DFT results

We ran DFT-HSE06 on BaPtGeO6 (P312) and found that its largest absolute integrated magnetization in any Pt atomic sphere is 0.59 μ_B and its largest absolute integrated magnetization in any O atomic sphere is 0.18 μ_B.
We ran DFT-HSE06 on Cu2(HF)2(HF2)F2 (C2/c, No. 15) and found that its largest absolute integrated magnetization in any Cu atomic sphere is 0.44 μ_B.
We ran DFT-HSE06 on YbAsS (Pnma) and found that its largest absolute integrated magnetization in any Yb atomic sphere is 0.71 μ_B.
When SrDy2CuO5 (Pnma) is calculated with DFT-HSE06 (remark: 4f moments left out), the largest absolute integrated magnetization in any Cu atomic sphere is 0.71 μ_B.
When AgClF (C2/c, No. 15) is calculated with DFT-HSE06, the largest absolute integrated magnetization in any Ag atomic sphere is 0.44 μ_B.
When Mn2Ta2O7 (C2/m, No. 12) is calculated with DFT-HSE06, the largest absolute integrated magnetization in any Mn atomic sphere is 4.19 μ_B.
When BaFe4P12 (Im-3, No. 204) is calculated with DFT-HSE06, the largest absolute integrated magnetization in any Fe atomic sphere is 1.16 μ_B.
When RuNb3(PO4)6 (R3, No. 146) is calculated with DFT-HSE06, the largest absolute integrated magnetization in any Ru atomic sphere is 0.66 μ_B.
When AgZr(BO3)2 (C2/c, No. 15) is calculated with DFT-HSE06, the largest absolute integrated magnetization in any Ag atomic sphere is 0.48 μ_B.
When Co2MnO6 (P-1) is calculated with DFT-HSE06, the largest absolute integrated magnetization in any Mn atomic sphere is 2.64 μ_B and the largest absolute integrated magnetization in any Co atomic sphere is 1.03 μ_B.
When NaBaMoF6 (P312) is calculated with DFT-HSE06, the largest absolute integrated magnetization in any Mo atomic sphere is 1.76 μ_B.
When K3AgCo2F9 (C2/m, No. 12) is calculated with DFT-HSE06, the largest absolute integrated magnetization in any Co atomic sphere is 2.58 μ_B and the largest absolute integrated magnetization in any Ag atomic sphere is 0.57 μ_B.